Calculated properties

## Sc₆AsPS₄ (C2/m)
r²SCAN results
volume: 18 Å³ per atom

## Cu₂SrTe₂ (I4/mmm), [100] axis strained uniaxially by -2.4%
HSE06 results
lattice constant c: 14.29 Å
density: 6.407 g/cm³
mean distance to the nearest neighbour: 2.830 Å
shortest distance from Cu to its first shell of neighbours: 2.670 Å
longest distance from Cu to its first shell of neighbours: 2.920 Å
mean transverse strain: 0.425 %

## InCuSb (P2₁/m)
PBEsol results
phonon-limited resistivity at 300 K: 23 μΩ cm

## ordered HgSe₀.₄Te₀.₆ (R3m), [1-100] axis strained uniaxially by +1.5%
r²SCAN results
energy relative to the unstrained cell: 0.782 meV/atom
uniaxial stress, positive in tension: 0.548 GPa